r²SCAN run on Nb2GaN (space group P63/mmc) finished: E_f = -0.81 eV per atom
r²SCAN run on CsK2As7 (space group P-1) finished: E_f = -0.48 eV per atom
GGA-PBE run on CaSiB2O6 (space group I4/m, tetragonal) finished: E_f = -2.60 eV per atom
r²SCAN run on Cu3K2F11 (space group Immm, orthorhombic) finished: E_f = -2.04 eV per atom
r²SCAN run on AlMn5Ge2B (space group Cmcm, orthorhombic) finished: E_f = -0.20 eV per atom
GGA-PBE run on Ta5Si3C (space group P63/mcm) finished: E_f = -0.60 eV per atom
r2SCAN+rVV10 run on TcBaO3Cl3 (space group P31c, trigonal) finished: E_f = -1.87 eV per atom
r²SCAN run on PbRa2O4 (space group Pbam, orthorhombic) finished: E_f = -2.00 eV per atom
r2SCAN+rVV10 run on SnCsAs (space group P6_3mc, hexagonal) finished: E_f = -0.50 eV per atom
HSE06 run on HfY2CaO6 (space group R3, rhombohedral) finished: E_f = -3.55 eV per atom
r²SCAN run on TlZn4RbSb4 (space group C2, monoclinic), non-spin-polarized finished: E_f = -0.17 eV per atom
HSE06 run on LuHfNbO6 (space group Pc) finished: E_f = -3.33 eV per atom
r2SCAN+U run on Na3CoF6 (space group R-3) finished: E_f = -2.71 eV per atom
r²SCAN run on BaPo (space group P63/mmc), no spin finished: E_f = -1.73 eV per atom
r²SCAN run on vanadium(III) oxide bromide (space group Pmmn, orthorhombic) finished: E_f = -1.99 eV per atom
r²SCAN run on Au5Y (space group F-43m, cubic) finished: E_f = -0.47 eV per atom